{"formula": "trigonal ordered MoS0.25Te1.75", "sg": "P3m1, No. 156", "xc": "rev-vdW-DF2", "theoretical HOMO-LUMO gap [eV]": 0.000}